DFT results

| compound | space group | case | method | remark | result |
|---|---|---|---|---|---|
| ruthenium metal | P6₃/mmc, #194 | decohesion at a (0001) layer of hafnium atoms substituting for ruthenium, 1 Hf per 4 primitive in-plane unit cells (planar density 3.95 × 10¹⁴ cm⁻²), electrically neutral cell, fracture plane between layers initially 2.13 Å apart | PBEsol on rescaled r2SCAN geometries | not checked against measurements | rigid ΔW_sep per Hf atom (doped minus pure crystal) -0.61 eV; maximum traction under rigid separation (estimated at the r2SCAN peak-traction opening) 38.6 GPa; relative change in maximum cleavage stress with respect to the pristine crystal, estimated at the separation where the r²SCAN traction peaks -8.4 % |
| carbon | Fd3̄m, #227 | W at a substitutional site (W_C), charge +1, spin 1/2, about D2d symmetry, nucleus: C with 3 C at 1.50 to 1.52 Å and 1 W at 1.86 Å, 1.86 Å from the atom with the most spin, mean of 4 alike | HSE06 hybrid DFT | - | isotropic ¹³C hyperfine coupling constant -14.7 MHz; axial component b of the carbon-13 hyperfine tensor (A∥ = a + 2b) -0.68 MHz; Voronoi atomic spin population ρ 0.019 electrons; s-orbital spin population in the atom's PAW sphere -0.002 electrons; spin-up minus spin-down p occupation in the atom's PAW sphere -0.013 electrons |